First-principles data

Compound	Case	Theory	Remark	Segregation energy from a substitutional site in bulk Ir (negative if bound) (most stable site) [eV]
phosphorus at the Σ5 (210)[001] symmetric tilt grain boundary in fcc iridium	1 solute atom per 0.83 nm²	PBEsol	the same calculation in r2SCAN missed its lab check	-2.13